Calculated properties

LaMnRuSi2 [I-4m2, no. 119], (100) surface plane, slab thickness = 4.1 Å by PBEsol -> density of states within about 0.2 eV of the Fermi level 0.919 states/eV per atom, spin polarisation near the Fermi level -16.04 %, largest spin moment on one atom 3.260 μB
TaSnS3Se [Pm] by PBE+D3(BJ) -> density of states within about 0.2 eV of the Fermi level 0.394 states/eV per atom
HfN [P63/mmc], (10-10) surface, 5.4 Å film by PBEsol -> density of states within about 0.2 eV of the Fermi level 0.331 states/eV per atom
B11 TiCu, (100) surface plane, slab thickness = 7.8 Å by PBEsol -> density of states within about 0.2 eV of the Fermi level 0.998 states/eV per atom
Al2Cu [Immm, no. 71] by PBEsol -> density of states within about 0.2 eV of the Fermi level 0.339 states/eV per atom, mean Fermi velocity 10.88 10⁵ m/s
Os4Cd3Si3 [C2/m], (100) surface, 7.0 Å film by PBEsol -> density of states within about 0.2 eV of the Fermi level 0.909 states/eV per atom
Pt by WC+SOC -> density of states within about 0.2 eV of the Fermi level 1.647 states/eV per atom, mean Fermi velocity 3.880 10⁵ m/s
PtNiSi2 [Pmc21, no. 26], (010) surface plane, slab thickness = 5.9 Å by r²SCAN+rVV10+SOC -> density of states within about 0.2 eV of the Fermi level 0.612 states/eV per atom